First-principles data

compound  system  method  remark  work function [eV]
ordered Mg0.5Cd0.5Cl2  neutral Cl-site vacancy (VCl) (next to 1 Cd and 2 Mg) in a sheet, 24-atom simulation cell  vdW-DF2  doubtful  5.14